Computed values

formula & space group & system & functional & remark & energy of substitution [eV] \\
\hline
Al$_{2}$ScIn$_{3}$N$_{6}$ & P31m, #157 & Hg-for-In substitution (HgIn), 1 in 9 & AM05 & doubtful: it includes the strain energy of another functional's geometry & 3.37 \\
PtSTe & P3m1, #156 & Sb-for-Te substitution (SbTe), 1 in 9 & PBE & - & -0.16 \\